DFT results

AsP3 (space group R3m), -0.75% biaxial strain in the (0001) plane
functional: r²SCAN+D3(BJ)
remark: doubtful
energy relative to the unstrained cell: -3.227 meV/atom

Mn2Pd4InSn (space group R-3m), spin-restricted
functional: r²SCAN
remark: doubtful: it includes the strain energy of another functional's geometry
energy relative to the ferromagnetic start: 3095 meV per Mn atom

C5H5N3Te (space group P-1)
functional: HSE06+D3
remark: doubtful
mean electron mass: 1.39 electron masses

Hg2Cd2S3Se (space group Pmm2)
functional: GGA-PBEsol
remark: without LO-TO splitting
top optical phonon: 278 cm⁻¹

PtSn2V2S10 (space group P-3m1)
functional: GAM
remark: doubtful: it includes the strain energy of another functional's geometry
energy of formation: -0.21 eV per atom

Sr3Sb2O8 (space group R-3m), biaxially strained by -1% in the (0001) plane
functional: PBEsol+D3(BJ)
calculated band gap: 2.71 eV

Ga2TeSe4 (space group I4/m)
functional: GGA-PBEsol
volume: 25.1 Å³ per atom

CrPt9Au2 (space group P4/mmm)
functional: HISS
density of states within about 0.4 eV of the Fermi level: 0.471 states/eV per atom
spin polarisation near the Fermi level: -4.70 %
largest spin moment on one atom: 3.178 μB

HfTa2C (space group Cmmm)
functional: r²SCAN
longest distance from Ta to its first shell of neighbours: 2.141 Å

Y3Ni2MnAl3 (space group P-62m), biaxially strained by -2.25% in the (0001) plane
functional: DFT-LDA
net moment: 0.30 μB per atom

Ti4RuRh (space group P4/mmm), lattice parameters set to Zr4RuRh values
functional: DFT-LDA
density of states within about 0.2 eV of the Fermi level: 1.273 states/eV per atom

V5Pt (space group C2/m)
functional: r²SCAN
lowest optical phonon at the zone centre (negative if imaginary): 144.0 cm⁻¹